{"formula": "MoSe₂", "case": "atomically thin sheet", "xc": "HSEsol", "electron affinity [eV]": 3.88}
{"formula": "TiSTe", "case": "atomically thin sheet", "xc": "BLYP", "remark": "doubtful", "electron affinity [eV]": 4.66}
{"formula": "LaOBiS₂", "case": "atomically thin sheet", "xc": "DFT-PBE", "electron affinity [eV]": 4.36}
{"formula": "ordered W₀.₅Mo₀.₅S₂", "case": "atomically thin sheet, +0.5% biaxial strain in its plane", "xc": "DFT-PBE", "electron affinity [eV]": 4.20}
{"formula": "InS", "case": "sheet, +0.8% uniaxial strain in its plane, at right angles to a shortest lattice vector", "xc": "HSE06+D3(BJ)-ATM", "electron affinity [eV]": 4.18}
{"formula": "In₆Se₅S", "case": "atomically thin sheet, +2% uniaxial strain along a shortest lattice vector", "xc": "PBE+D4", "remark": "doubtful", "electron affinity [eV]": 4.54}
{"formula": "SnSe", "case": "atomically thin sheet, -0.75% biaxial strain in its plane", "xc": "WC", "electron affinity [eV]": 3.56}
{"formula": "HfTiS2Se2", "case": "sheet, +0.5% uniaxial strain along a shortest lattice vector", "xc": "hybrid DFT (HSE06)", "electron affinity [eV]": 5.14}
{"formula": "ScSbSeTe2", "case": "sheet, +4% biaxial strain in its plane", "xc": "DFT (LDA)", "remark": "doubtful", "electron affinity [eV]": 4.62}
{"formula": "WSeTe", "case": "sheet", "xc": "WC", "electron affinity [eV]": 3.52}
{"formula": "PbO", "case": "atomically thin sheet", "xc": "HSE06@PBE", "electron affinity [eV]": 1.95}
{"formula": "ordered MoSe₀.₅S₁.₅", "case": "atomically thin sheet", "xc": "HSE06@PBE", "electron affinity [eV]": 3.59}
{"formula": "GeBi₂Te₄", "case": "atomically thin sheet", "xc": "LAK", "remark": "doubtful", "electron affinity [eV]": 4.14}
{"formula": "ZrSnS₄", "case": "atomically thin sheet", "xc": "DFT-PBE", "electron affinity [eV]": 6.28}
{"formula": "IrBr₃", "case": "atomically thin sheet", "xc": "DFT-PBE", "electron affinity [eV]": 3.82}
{"formula": "WSTe", "case": "atomically thin sheet", "xc": "DFT-PBEsol", "remark": "doubtful", "electron affinity [eV]": 3.08}